Simulation summary

| Crystal | Symmetry | Case | Functional | Remark | Surface energy γ [J/m²] |
|---|---|---|---|---|---|
| hafnium zirconium titanium arsenide (HfZrTi₂As₂) | I4mm, No. 107 | (100) facet, 3.7 Å thick film | r²SCAN+SOC | doubtful: it includes the strain energy of another functional's geometry | 2.0 |
| thallium copper sulfide (TlCu₃S₂) | C2/m, No. 12 | (100) facet, 13.3 Å thick film | PBEsol | - | 0.6 |
| NaPSe₃ (010) surface | C2/m, No. 12 | 7.7 Å thick film | GAM | doubtful: it includes the strain energy of another functional's geometry | 0.2 |
| TaNbAu₂ intermetallic | Cmm2, No. 35 | (010) facet, 8.4 Å thick film | PET-OMat-S (machine-learned potential) | - | 1.6 |
| CrIr2Zn | P4/mmm | (110) surface, 9.6 Å film | r2SCAN | doubtful: it includes the strain energy of another functional's geometry | 2.6 |
| niobium gallium carbide (Nb₃Ga₂C) | P4₁32, No. 213 | (001) facet, 8.8 Å thick film | SOGGA | doubtful: it includes the strain energy of another functional's geometry | 2.9 |
| CaAuBi₂ intermetallic | I4/mmm, No. 139 | (100) facet, 4.7 Å thick film | HSE06 | doubtful: it includes the strain energy of another functional's geometry | 0.4 |
| strontium copper nickel phosphide (SrCuNiP₂) | I4̄m2, No. 119 | (100) facet, 6.0 Å thick film | r2SCAN | - | 1.1 |
| VRh₃ intermetallic | Pm3̄m, No. 221 | (111) facet, 4.3 Å thick film | r²SCAN+D3(BJ) | - | 2.8 |
| RuB2 | Pmmn | (100) surface, 5.7 Å film | PBEsol | - | 2.9 |
| Ca3ZnAl3Ge2 | P-62m | (10-10) surface, 18.1 Å film | r2SCAN | - | 0.9 |
| magnesium beryllium selenide (MgBeSe₂) | Cm, No. 8 | (010) facet, 9.6 Å thick film | PET-MAD-S 1.6+D3(BJ) (machine-learned potential) | - | 0.6 |
| CoAsTe (001) surface | P2₁3, No. 198 | 8.9 Å thick film | MACE-MPA-0 (machine-learned potential) | - | 0.7 |
| Ir2InO6 | P-31m | (11-20) surface, 7.7 Å film | PBEsol | doubtful: the cells may differ in a second way, such as a distortion that only some of them made, so their differences needn't come from the stated change | 1.5 |
| Ti₅In intermetallic | P6̄2m, No. 189 | (101̄0) facet, 17.5 Å thick film | r2SCAN | - | 2.2 |
| Cd6Se5Te | P31m | (10-10) surface, 19.6 Å film | bond-order (force field) | - | 0.7 |